DFT results

* gas-phase abstraction Pt(CH3)2(cod) + CH3 → Pt(cyclo[CH2CH2CHCHCH2CHCHCH])(CH3)2 + CH4, cod: 1,5-cyclooctadiene: r²SCAN-D4//ωB97X-D3(BJ) (remark: the same calculation in ωB97M-V missed its lab check on activation energies) activation enthalpy ΔH‡ at 298 K for the doublet pathway from isolated reactants 15.1 kJ mol⁻¹
* initially bare monoclinic ZrO2(-111), after replacing 10.5 O per nm² by S, 1.33 nm² cell: r²SCAN+rVV10 (remark: a rebuilt layer, which a real surface needn't reach; from a provisional projection) initial mean ICOHP of intact Zr–O backbonds, surface Zr later bonded to 3 added S -3.75 eV, average Zr-O back-bond ICOHP after surface modification (unbroken bonds, surface Zr with 3 added S) -4.26 eV
* amorphous In-Zn oxide (In:Zn = 5:1), O atom (bonded to 3 In and 1 Zn; 3.64 Å from the defect) at an O vacancy (charge +2; the missing O was bonded to 4 In; nearest metals In at 2.1 Å, In at 2.2 Å, In at 2.3 Å, In at 2.3 Å and In at 3.4 Å): HSE06 on r²SCAN geometries (remark: such values missed their lab check; a learned potential made the glass; includes a lasting rearrangement of the glass) ¹⁷O quadrupole coupling constant (C_Q) -2.43 MHz
* Al(C2H5)Cl adsorbed on Al/Co-terminated CoAl(110): rev-vdW-DF2 total net Bader charge summed over the adsorbate atoms 0.51 e, ΔΦ upon adsorption (1 adsorbate per 0.91 nm²) -0.26 eV, ω$_{max}$ of the adsorbate (harmonic) 2978 cm⁻¹
* initial complex formed between Al(CH$_3$)$_3$ and H$_2$O$_2$ in the gas phase before protolytic cleavage to Al(CH$_3$)$_2$(OOH) and CH$_4$, singlet: ωB97X-D3(BJ) entropy difference ΔS vs. free reactants (298 K, 1 bar) -155.3 J/(mol K), net Hirshfeld charge on the first reactant moiety -0.21 e
* reaction Ru(acac)3(g) + 3/2 Si2H6(g) → Ru(s) + 3 SiH3OC(CH3)(CHC(CH3)(O))(g), acac: acetylacetonate: ωB97M-V with measured sublimation enthalpies (remark: this method missed its lab check) reaction enthalpy at 298 K -2.43 eV
* dissociation of adsorbed P2 to 2 adsorbed P atoms on the Si termination of PtSi(011) (cell with b < a < c): harmonic transition-state theory on rev-vdW-DF2 (remark: this method missed its lab check on barriers) base-10 logarithm of the forward reaction rate constant in s⁻¹ at 200 °C 5.1, base-10 logarithm of the forward reaction rate constant in s⁻¹ at 300 °C 6.5, base-10 logarithm of the forward reaction rate constant in s⁻¹ at 400 °C 7.5, log10 of the reverse rate constant in s⁻¹ at 300 °C, per site at unit coverages 12.0
* polar orthorhombic (space group No. 29) HfO$_2$ with Si on 6.25% of cation sites and uncompensated V_O on 1.56% of the O sublattice, stress-free, one quasi-random Hf30Si2O63 cell, single domain, axis 1 the long one and 3 along the polarization as counted from fluorite: LDA (remark: not checked against measurements) second-order elastic constant C44 91 GPa, second-order elastic constant C55 73 GPa, second-order elastic constant C66 117 GPa
* gas-phase reaction MoH2Cp2 + Si(O)(OSiH3)2 → MoH(OSiH(OSiH3)2)Cp2, second reactant: a molecular model of a silanone, which is an Si=O; surface modeled: silica: ωB97X-D3(BJ) distance between the Mo and H atoms of the reacting bond in the first reactant 1.67 Å, Mo-H Mayer BO (reacting bond, reactant 1) 0.84, Mo Hirshfeld charge (first reactant) 0.35 e
* the gas-phase reaction TeH(NiPr2) → TeH + NiPr2: r²SCAN-D4//PBE0-D3(BJ) (remark: not checked against measurements; spin-orbit coupling is treated only roughly) BDE at 298 K 136.2 kJ mol⁻¹
* free pair of neutral cesium and tantalum atoms, lowest electronic state found: scalar-relativistic r²SCAN energy spacing of the two most stable electronic configurations identified at an interatomic distance of 0.45 Å 0.66 eV, energy spacing of the two most stable electronic configurations identified at an interatomic distance of 0.6 Å 0.84 eV, energy spacing of the two most stable electronic configurations identified at an interatomic distance of 0.7 Å 0.53 eV, energy spacing of the two most stable electronic configurations identified at an interatomic distance of 0.8 Å 0.89 eV, energy spacing of the two most stable electronic configurations identified at an interatomic distance of 0.9 Å 0.90 eV, energy spacing of the two most stable electronic configurations identified at an interatomic distance of 1 Å 0.88 eV
* clean Si(001)-(2×1) under −1.5% biaxial strain, reaction Sb (second layer) + Si (top layer) → Sb (top layer) + Si (second layer) (direct exchange between the top two layers; the two bonded atoms swap places directly, with no adatom or vacancy to help), 2.29 nm² cell: HSE06-D3(BJ)//r²SCAN+rVV10 (remark: not checked against measurements; its electronic state is in doubt) reaction energy ΔE -1.20 eV
* α-Si3N4 [P31c], Nb on Si's site, on the 6c site with 4 N neighbours at a mean 1.74 Å: r²SCAN with HSE06 band edges (remark: such peaks were too low in GaN; this method missed its lab check on levels) peak photon energy emitted if hole capture by the 0 charge state is radiative 2.38 eV
* amorphous 2:1:2 indium-gallium-zinc oxide, O atom (bonded to 2 In and 2 Zn; 2.70 Å from the defect) at an O vacancy (charge 0; the missing O was bonded to 3 In; nearest metals In at 1.8 Å, In at 1.9 Å, In at 2.5 Å, In at 3.2 Å and Zn at 3.5 Å): HSE06 on r²SCAN geometries (remark: such values missed their lab check; a learned potential made the glass) ¹⁷O quadrupole coupling constant (C_Q) -1.99 MHz
* 1,5-cyclooctadiene (cod) adlayer on Ir(111), 1.03 nm² cell, cod: 1,5-cyclooctadiene: optB88-vdW//rev-vdW-DF2 (remark: not checked against measurements) ΔE$_{ads}$ per adsorbate (mean, 1.0 nm^-2, negative = exothermic) -1.96 eV, ΔE$_{ads}$ per adsorbate (mean, 1.9 nm^-2, negative = exothermic) -1.84 eV, ΔE$_{ads}$ per adsorbate (mean, 2.9 nm^-2, negative = exothermic) -1.90 eV, ΔE$_{ads}$ per adsorbate (mean, 3.9 nm^-2, negative = exothermic) -1.54 eV
* formation of SnI⁺ by gas-phase elimination of atomic I from the rearranged molecular ion SnI$_2$⁺: ωB97M-V//ωB97X-D3(BJ) (remark: not checked against measurements) energy of dissociation at 0 K 0.80 eV
* the gas-phase dissociative electron attachment e⁻ + HfF4(SMe2) → HfF3(SMe2) + F⁻: r²SCAN-D4//ωB97X-D3(BJ) (remark: not checked against measurements) minimum energy thermochemically required for the reaction at 0 K 3.68 eV
* bare Mo(110), reaction [C5H14NSi]* + SiH2(NEt2)2 → NEt2* + [C5H14NSi]SiH2(NEt2)* (SiH2(NEt2)2 = bis(diethylamino)silane) at a full inhibitor layer of (dimethylamino)trimethylsilane (bound by SiMe3(NMe2) → SiC5H14N* + ½ H2; 2.0 per nm²), 1.54 nm² cell, gas at 10 Pa: transition-state theory on r²SCAN+rVV10 (remark: not checked against measurements; from a constrained structure, not a true saddle; the final products' energy is unknown; with estimated vibrations) base-10 logarithm of the per-site net rate in s⁻¹ at 150 °C, assuming no competing reactions -35.9, base-10 logarithm of the per-site net rate in s⁻¹ at 250 °C, assuming no competing reactions -29.7, base-10 logarithm of the per-site net rate in s⁻¹ at 350 °C, assuming no competing reactions -25.4
* 3-atom Ir cluster on Cl-covered Si(100)-(2×1), each dimer atom bearing one Cl, lowest form found, including any reaction with the surface: rev-vdW-DF2 (remark: the same calculation in r2SCAN+rVV10 missed its lab check; an atom lies within the surface; may include a change of the surface itself; includes the cost of raising sunken adatoms to the surface; it reacts with the surface, and a lower structure may well be missing) energy gain per atom on clustering of isolated adatoms (positive if clustering is favorable) 0.51 eV
* the gas-phase dissociative electron attachment e⁻ + MgCp(SH) → MgCp⁻ + SH: CCSD(T)//ωB97X-D3(BJ) (remark: not checked against measurements) minimum energy thermochemically required for the reaction at 0 K 2.70 eV
* amorphous SiO$_2$ terminated with free OH groups at 1.4 per nm², etch step (*O)2SiF2 + HF(g) → (*O)SiF3 + *OH (HF breaking the Si-O back bond; once the site has reacted with 1 HF), at the Si that starts bonded to F at 1.58, F at 1.58, O at 1.59 and O at 1.60 Å, whose 1.60 Å bond breaks, 1.45 nm² cell: r²SCAN+rVV10 (remark: one patch of a glass that a learned potential made; one site of one small amorphous model; the surface is metastable, as it has a lower form) computed HOMO–LUMO gap of the thin slab before the step, including surface states 5.88 eV, computed thin-slab bandgap (transition state, surface states included) 5.85 eV, computed HOMO–LUMO gap of the thin slab with the reaction products adsorbed, including surface states 5.97 eV
* PCH3 adsorbed on Al-terminated θ-CuAl2(001): rev-vdW-DF2 shortest interfacial P–Al bond, adsorbate P to surface Al 2.38 Å, C–H bond length in the adsorbate 1.10 Å, C–P bond length in the adsorbate 1.86 Å
* 4H-silicon carbide, oxygen–boron complex ($\mathrm{O_{C}}$–$\mathrm{B_{C}}$), in its lowest form at each charge: HSE06 (remark: its two charges lie on unlike sites or axes; a charge isn't stable at this strain; not checked against measurements) Fermi level above E$_V$ at which the stable charge state changes between 0 and -1, with -2% biaxial strain in the (001) plane 2.328 eV
* clean Cu(111) surface, reaction C6H9* + H2O → hexyne + OH* at a full inhibitor layer of 3-hexyne (bound by hexyne → C6H9* + ½ H2; 2.7 per nm²), 1.48 nm² cell: r²SCAN+rVV10 Bader charge of the reacting O atom at the transition state -1.15 e, Bader charge of the reacting H atom at the transition state 0.46 e